DFT results

At the RPBE//r2SCAN+rVV10 level, the reaction Pb(Me2amd)* + F* → Pb vacancy + PbF(Me2amd)(g) (Me2amd = N,N'-dimethylacetamidinate) at a top Pb atom (originally bonded to 7 F) on β-PbF2(111) surface (1.35 nm² supercell) (remark: not checked against measurements; may include a rearrangement of the surface; the vacancy's form may be peculiar to r2SCAN+rVV10) shows an etch product desorption energy of 0.77 eV. At the ωB97M-V//r2SCAN+rVV10 level, the reaction Zr(Me2amd)2* + 2 F* → Zr vacancy + ZrF2(Me2amd)2(g) (Me2amd = N,N'-dimethylacetamidinate) at a top Zr atom (originally bonded to 6 F) on β-ZrF4(-111) surface (1.80 nm² supercell) (remark: not checked against measurements) shows an etch product desorption energy of 2.65 eV. At the HSE06-D3(BJ)//r2SCAN+rVV10 level, the reaction Zr(OiPr)4* → Zr(OiPr)4(g) at the added Zr atom (originally bonded to 6 F) on β-ZrF4(100) with one added ZrF4 unit (1.54 nm² cell) (remark: not checked against measurements; a state may be metastable) shows an etch product desorption energy of 3.02 eV. At the r2SCAN+rVV10 level, the reaction Sc(SCH3)3* → Sc vacancy + Sc(SCH3)3(g) at a top Sc atom (originally bonded to 5 F) on ScF3(100) at its fivefold site (1.62 nm² cell) (remark: not checked against measurements; a state may be metastable; includes a rearrangement of the surface; the vacancy's form may be peculiar to r2SCAN+rVV10) shows an etch product desorption energy of 5.93 eV. At the rev-vdW-DF2//r2SCAN+rVV10 level, the reaction ZnI* + Cl* → Zn vacancy + ZnClI(g) at a top Zn atom (originally bonded to 4 Cl) on (100) face of ZnCl2 in the δ phase (1.82 nm² supercell) (remark: not checked against measurements) shows an etch product desorption energy of 2.23 eV. At the rev-vdW-DF2//r2SCAN+rVV10 level, the reaction Zr(NH2)2* + 2 F* → Zr vacancy + ZrF2(NH2)2(g) at a top Zr atom (originally bonded to 6 F; already out on the surface, 6.4 Å from its lattice site) on F-terminated m-ZrO2(-111) (18.0 F nm⁻²) (1.33 nm² cell of a rebuilt version of the surface) (remark: not checked against measurements; a state may be metastable; includes a rearrangement of the surface; the surface has many rebuilt forms, and lower ones may exist; the surface is metastable, as it has a lower form) shows an etch product desorption energy of 2.46 eV. According to RPBE//r2SCAN+rVV10, the reaction Cu(dmpe)* + Cl* → Cu vacancy + CuCl(dmpe)(g) (dmpe = 1,2-bis(dimethylphosphino)ethane) at a top Cu atom (originally bonded to 3 Cl) on (110) facet of CuCl (1.60 nm² supercell) (remark: not checked against measurements; the whole slab distorted, so it may not be the real surface) has an etch product desorption energy of 0.10 eV. According to HSE06-D3(BJ)//r2SCAN+rVV10, the reaction Al(SCH3)3* → Al vacancy + Al(SCH3)3(g) at a top Al atom (originally bonded to 3 F and 3 O) on surface-fluorinated α-Al2O3(0001), 10.2 F nm⁻² (1.37 nm² cell of a rebuilt version of the surface) (remark: not checked against measurements; a state may be metastable; the surface has many rebuilt forms, and lower ones may exist) has an etch product desorption energy of 6.06 eV. At the RPBE//r2SCAN+rVV10 level, the reaction La(NH2)3* → La vacancy + La(NH2)3(g) at a top La atom (originally bonded to 9 F) on (0001) facet of LaF3 (1.33 nm² supercell) (remark: not checked against measurements; a state may be metastable) shows an etch product desorption energy of 2.51 eV. At the RPBE//r2SCAN+rVV10 level, the reaction Zn(Me2amd)2* → Zn(Me2amd)2(g) (Me2amd = N,N'-dimethylacetamidinate) at the added Zn atom (originally bonded to 5 F) on ZnF2 (110) with one ZnF2 unit added (1.65 nm² supercell) (remark: not checked against measurements) shows an etch product desorption energy of -0.07 eV. At the r2SCAN+rVV10 level, the reaction Ca(OCH3)* + F* → Ca vacancy + CaF(OCH3)(g) at a top Ca atom (originally bonded to 7 F) on (111) facet of CaF2 (1.52 nm² supercell) (remark: not checked against measurements) shows an etch product desorption energy of 6.39 eV. According to ωB97M-V//r2SCAN+rVV10, the reaction Hf(acnac)* + 3 Cl* → Hf vacancy + HfCl3(acnac)(g) (acnac = 4-iminopent-2-en-2-olate) at a top Hf atom (originally bonded to 4 O and 3 Cl) on chlorinated monoclinic HfO2(-111), with 9.2 Cl per nm² (1.31 nm² cell) (remark: not checked against measurements; includes the strain of a crowded layer; may include a rearrangement of the surface) has an etch product desorption energy of 2.56 eV. At the RPBE//r2SCAN+rVV10 level, the reaction In(THF)* + 3 F* → In vacancy + InF3(THF)(g) at a top In atom (originally bonded to 6 F) on (01-12) facet of InF3 (1.17 nm² supercell) (remark: not checked against measurements) shows an etch product desorption energy of 2.67 eV. At the HSE06-D3(BJ)//r2SCAN+rVV10 level, the reaction Sn(CO)* + 4 F* → Sn vacancy + SnF4(CO)(g) at a top Sn atom (originally bonded to 6 F) on SnF4(001) (1.65 nm² cell) (remark: not checked against measurements; a state may be metastable) shows an etch product desorption energy of 3.32 eV. According to r2SCAN+rVV10, the reaction MnH* + Cl* → Mn vacancy + MnHCl(g) at a top Mn atom (originally bonded to 5 Cl) on MnCl2(10-14) (1.58 nm² cell) (remark: not checked against measurements) has an etch product desorption energy of 2.52 eV. At the HSE06-D3(BJ)//r2SCAN+rVV10 level, the reaction Ga(Me2amd)* + 2 F* → Ga vacancy + GaF2(Me2amd)(g) (Me2amd = N,N'-dimethylacetamidinate) at a top Ga atom (originally bonded to 5 F) on non-crystalline GaF3 (1.39 nm² supercell) (remark: not checked against measurements; one site of one small amorphous model) shows an etch product desorption energy of 2.84 eV.